Calculated properties

indium-doped wurtzite GaN (33.3% of cation sites), (0001) growth plane, -2% biaxial strain, one quasi-random Ga32In16N48 simulation cell, free of domain walls | DFT-LDA (remark: not checked against measurements) | second-order elastic constant C11 332 GPa | second-order elastic constant C12 155 GPa | second-order elastic constant C13 112 GPa | second-order elastic constant C33 376 GPa | second-order elastic constant C44 72 GPa
Ce-doped polar orthorhombic Hf0.5Zr0.5O2 (Pca2₁) with Ce on 6.25% of cation sites, ε_biax = +1%, (111) film, one Hf15Zr15Ce2O64 SQS, monodomain, axes: 1 long, 3 along P (P = 0 in fluorite) | DFT (PBEsol) (remark: not checked against measurements) | second-order elastic constant C11 335 GPa | second-order elastic constant C22 372 GPa | second-order elastic constant C33 364 GPa | second-order elastic constant C23 124 GPa | second-order elastic constant C13 103 GPa | second-order elastic constant C12 132 GPa
polar orthorhombic (Pca21) Hf0.5Zr0.5O2, ε_biax = +3%, (101) film, one Hf16Zr16O64 SQS, monodomain, axes: 1 long, 3 along P (P = 0 in fluorite) | DFT-LDA (remark: not checked against measurements) | second-order elastic constant C11 315 GPa | second-order elastic constant C22 394 GPa | second-order elastic constant C33 375 GPa | second-order elastic constant C23 116 GPa | second-order elastic constant C13 89 GPa | second-order elastic constant C12 99 GPa
calcium-doped wurtzite ZnO (8.33% of cation sites), (0001) growth plane, -2% biaxial strain, one quasi-random Zn44Ca4O48 simulation cell, free of domain walls | DFT-LDA (remark: not checked against measurements) | second-order elastic constant C11 209 GPa | second-order elastic constant C12 139 GPa | second-order elastic constant C13 130 GPa | second-order elastic constant C33 247 GPa | second-order elastic constant C44 31 GPa
ZrO2:Ga (Pca2₁, 6.25% cation-site substitution, 1.56% of O sites vacant for charge balance), ε_biax = -2%, (001) film, one Zr30Ga2O63 SQS, monodomain, axes: 1 long, 3 along P (P = 0 in fluorite) | DFT (PBEsol) (remark: not checked against measurements) | second-order elastic constant C11 377 GPa | second-order elastic constant C22 385 GPa | second-order elastic constant C33 404 GPa | second-order elastic constant C23 149 GPa | second-order elastic constant C13 122 GPa | second-order elastic constant C12 184 GPa
Hf0.5Zr0.5O2:Ca (Pca2₁, 3.12% cation-site substitution, 1.56% of O sites vacant for charge balance), ε_biax = +1%, (001) film, one Zr16Hf15CaO63 SQS, monodomain, axes: 1 long, 3 along P (P = 0 in fluorite) | r²SCAN+rVV10 (remark: not checked against measurements) | second-order elastic constant C11 331 GPa | second-order elastic constant C22 378 GPa | second-order elastic constant C33 367 GPa | second-order elastic constant C23 119 GPa | second-order elastic constant C13 100 GPa | second-order elastic constant C12 120 GPa
Hf0.5Zr0.5O2:Sr (Pca2₁, 3.12% cation-site substitution, 1.56% of O sites vacant for charge balance), ε_biax = +3%, (001) film, one Zr16Hf15SrO63 SQS, monodomain, axes: 1 long, 3 along P (P = 0 in fluorite) | r²SCAN+rVV10 (remark: not checked against measurements) | second-order elastic constant C11 111 GPa | second-order elastic constant C22 319 GPa | second-order elastic constant C33 315 GPa | second-order elastic constant C23 87 GPa | second-order elastic constant C13 26 GPa | second-order elastic constant C12 5 GPa
Y-doped wurtzite AlN with Y on 8.33% of cation sites, confined to alternate (0001) planes, relaxed lattice, Al44Y4N48 simulation cell, single ferroelectric domain | DFT (PBEsol) (remark: not checked against measurements) | second-order elastic constant C11 334 GPa | second-order elastic constant C12 137 GPa | second-order elastic constant C13 112 GPa | second-order elastic constant C33 313 GPa | second-order elastic constant C44 98 GPa
HfO2:Ba (Pca2₁, 3.12% cation-site substitution, 1.56% of O sites vacant for charge balance), ε_biax = +2%, (111) film, one Hf31BaO63 SQS, monodomain, axes: 1 long, 3 along P (P = 0 in fluorite) | DFT-LDA (remark: not checked against measurements) | second-order elastic constant C11 345 GPa | second-order elastic constant C22 367 GPa | second-order elastic constant C33 370 GPa | second-order elastic constant C23 117 GPa | second-order elastic constant C13 102 GPa | second-order elastic constant C12 127 GPa
polar orthorhombic (Pca21) ZrO2 with S on 6.25% of the anion sites, stress-free, Zr32O60S4 cell, single domain, axis 1 the long one and 3 along the polarization as counted from fluorite | DFT-LDA (remark: not checked against measurements) | second-order elastic constant C11 356 GPa | second-order elastic constant C22 323 GPa | second-order elastic constant C33 316 GPa | second-order elastic constant C23 127 GPa | second-order elastic constant C13 118 GPa | second-order elastic constant C12 188 GPa
chromium-doped wurtzite AlN (25% of cation sites), zero stress, single Al36Cr12N48 SQS, monodomain state | HSE06 hybrid DFT (remark: not checked against measurements) | second-order elastic constant C11 300 GPa | second-order elastic constant C12 208 GPa | second-order elastic constant C13 138 GPa | second-order elastic constant C33 244 GPa | second-order elastic constant C44 108 GPa
polar orthorhombic (Pca21) ZrO2 with La on 12.5% of the cation sites and compensating vacancies on 3.12% of the O sites, with the dopants filling adjacent cation planes in turn, normal to the polar phase's a axis, stress-free, Zr28La4O62 cell, single domain, axis 1 the long one and 3 along the polarization as counted from fluorite | r2SCAN meta-GGA (remark: not checked against measurements; a more distorted form of the stress-free polar phase is lower) | second-order elastic constant C11 262 GPa | second-order elastic constant C22 316 GPa | second-order elastic constant C33 347 GPa | second-order elastic constant C23 116 GPa | second-order elastic constant C13 93 GPa | second-order elastic constant C12 106 GPa